Formula  Symmetry  Method  Formation energy [eV per atom]  experiment
Sr2NbO4  I4/mmm  DFT-PBEsol  -2.87  -
SmPd2Al3  P6/mmm  DFT (r2SCAN)  -0.90  -
monoclinic Ag₂HgGeTe₃S  Cm  r2SCANh  -0.19  -
tetragonal TlAlTe₂  I4/mcm  r2SCAN+rVV10  -0.55  -
MAB phase Mn2AlB2  Cmmm  DFT (r2SCAN)  -0.40  -
orthorhombic Pb₃SiO₈  Immm  DFT (r2SCAN)  -1.31  -
Ti2MoAu  P4/mmm  DFT (r2SCAN)  -0.37  -
Al2BiAs  I-42d  r2SCAN+rVV10  -0.26  -
Ca2Al3Sn  Cm  DFT (r2SCAN)  -0.37  -
tetragonal BeSnP₂  I4̄2d  r2SCAN+rVV10  -0.30  -
orthorhombic Cs₂S₃ (dicesium trisulfide)  Cmc2₁  HSE06+D3  -1.02  -
tetragonal LaVO4  I41/amd  DFT (r2SCAN)  -3.30  -
rhombohedral NdW₆Te₈  R3̄  r2SCAN+rVV10  -0.23  -
anatase (titanium dioxide)  -  r2SCANh  -3.37  formation enthalpy = -938.7 kJ/mol (anatase, 298.15 K)
KIn2Sb2  P63/mmc  r2SCAN+rVV10  -0.32  -
La2SiP  Cmcm  DFT (LDA)  -1.15  -
α-cesium monoantimonide  -  DFT (r2SCAN)  -0.62  -
orthorhombic In₂Mo₃O₁₂ (indium molybdate)  Pbcn  hybrid DFT (HSE06)  -1.89  -
tetragonal ZrW₄O₁₂  I4/mmm  r2SCAN+rVV10  -2.42  -
orthorhombic Mg₃(BO₃)₂ (magnesium orthoborate)  Pnnm  hybrid DFT (HSE06)  -2.76  -
monoclinic Ho₄PtCu₃  Pm  DFT (r2SCAN)  -0.59  -
orthorhombic LiNiCu₃  Cmcm  DFT (r2SCAN)  0.03  -
orthorhombic ScCoSn  Pnma  DFT (r2SCAN)  -0.45  -
trigonal Ba₉In₃O₂  P3̄m1  DFT (r2SCAN)  -1.07  -